Calculated properties

compound, case, theory, remark, result
"O-covered Ag(111) at a coverage of 6.9 O atoms/nm², starting from the clean surface", "reaction 1/2 O2(g) → O(surface), simulation cell with a 0.86 nm² cross-section parallel to the surface", rev-vdW-DF2//r2SCAN+rVV10, "r2SCAN+rVV10 missed its lab check; a rebuilt layer, which a real surface needn't reach", average reaction energy from zero to this coverage -0.50 eV; average ΔE of reaction over the coverage range from 4.6 per nm² to the present coverage -0.51 eV
"4H-SiC(11-20), clean before adsorbing 11.2 Cl nm⁻²", "reaction 1/2 Cl2(g) → Cl(surface), simulation cell with a 1.07 nm² cross-section parallel to the surface", HSE06//r2SCAN+rVV10, "r2SCAN+rVV10 missed its lab check on metals; a rebuilt layer, which a real surface needn't reach", average reaction energy from zero to this coverage -1.79 eV; average ΔE of reaction over the coverage range from 7.5 per nm² to the present coverage -1.26 eV
"F-covered Au(100) at a coverage of 17.8 F atoms/nm², starting from the clean surface", "reaction F(g) → F(surface), simulation cell with a 1.34 nm² cross-section parallel to the surface", r2SCAN+rVV10, "this method missed its lab check; a rebuilt layer, which a real surface needn't reach", average reaction energy from zero to this coverage -2.71 eV
"O-covered Ir(111) at a coverage of 15.7 O atoms/nm², starting from the clean surface", "reaction 1/2 O2(g) → O(surface), simulation cell with a 0.76 nm² cross-section parallel to the surface", r2SCAN+rVV10, "this method missed its lab check; a rebuilt layer, which a real surface needn't reach", average reaction energy from zero to this coverage -1.28 eV; average ΔE of reaction over the coverage range from 11.8 per nm² to the present coverage -0.55 eV